Calculated properties

BaZnMoF7 [P2_1/c, #14] / r2SCAN+U / bulk over shear modulus: 2.45 / longitudinal sound speed: 4.19 km/s / transverse sound speed: 2.15 km/s / mean sound speed: 2.41 km/s / Debye temperature: 299 K / minimum lattice thermal conductivity: 0.82 W/(m K)
La3Y7 [C2/m] / r2SCAN / elastic constant (C44): 14.9 GPa / elastic constant (C55): 15.9 GPa / elastic constant (C66): 20.9 GPa / elastic constant (C15): 4.5 GPa / elastic constant (C25): 2.8 GPa / elastic constant (C35): -3.3 GPa
Hf3Mn7Fe2 [R-3m] / r2SCAN / states at the Fermi level: 0.70 per eV per atom
LiPbCeSe3 [P2_1/m, #11] / r2SCAN+rVV10 / magnetic moment: 0.0 μB per atom
Cu2Au [Pnma] / r2SCAN / states at Fermi level with spin-orbit coupling: 0.31 per eV per atom
Ca5ScAg6 [Cmmm, #65] / r2SCAN / states at the Fermi level: 0.76 per eV per atom
EuB2O4 [Pbcn, #60] / r2SCAN / nearest neighbours (B–O): 1.33 Å / nearest neighbours (Eu–O): 2.51 Å
BaCu3GaS4 [P3_221, #154] / r2SCAN / volume: 20 Å³ per atom